Computed values

substitutional N on the O site near the amorphous Al$_2$O$_3$/bixbyite In$_2$O$_3$(001) interface, 0.1 Å into the bixbyite In2O3 from interface 1
functional: HSE06
remark: one site in one model; shallow levels aren't counted; includes a wider rearrangement of the stack
q$_{stable}$ (E$_F$ = E$_{VBM}$ of bixbyite In$_2$O$_3$): 3 e
stable charge state with the Fermi level at the conduction band minimum of bixbyite In$_2$O$_3$: -1 e